DFT results

Compound & Space group & Case & Method & Remark & Luminescence band width at 300 K for capture of a hole by the defect with charge +1 [eV] \\
\hline
MgZn7Se8 & F-43m & interstitial Mo, an ordered alloy & DD-RSH-CAM & a lower state may be missing; this method missed its lab check on levels & 0.30 \\